Calculated properties

HSE06 run on wurtzite GaN (P63mc), interstitial Mo, charge +2, spin 1, about Cs symmetry, nucleus: Ga with 4 N at 1.91 to 1.99 Å, 3.87 Å from the atom with the most spin, mean of 2 alike (remark: the isotropic part lacks core polarization) finished: Fermi contact term for ⁶⁹Ga = 6.13 MHz, dipolar hyperfine coupling T(⁶⁹Ga) (A∥ = A_iso + 2T) = 0.56 MHz